Computed values

r2SCAN gives the Fe-Co-In compound FeCo4In5 in P4/mmm a net moment of 0.62 μB/atom.